1. thermal ALD of Ir on Ir(111) using CpIr(COD) and H2O2, doses: 10 Pa for 2 s then 100 Pa for 10 s, with 5 s purges, cod: 1,5-cyclooctadiene: a mean-field microkinetic model on rev-vdW-DF2 (worse than guessing on published processes) (remark: this model missed its lab check; the model has no sink for the precursor's carbon, so any that stays limits growth; etching, with solid C favoured; that may be false, as this functional puts deposition too far uphill; not yet steady; the outcome rests on a by-product's vapour pressure, which is very unsure; etching may be this functional's error) net per-cycle Ir growth at 400 °C -6.9 atoms/nm²